Calculated properties

Calculations on Sn at the (10-13)[1-210] symmetric tilt grain boundary in hcp Ru (one solute atom per 0.67 nm²) with RPBE (remark: only its sign in r2SCAN was checked against measurements) yield a Rice-Wang change in the work of separation per solute atom (negative if embrittling) (solute left where the cleavage finds it) of -1.88 eV.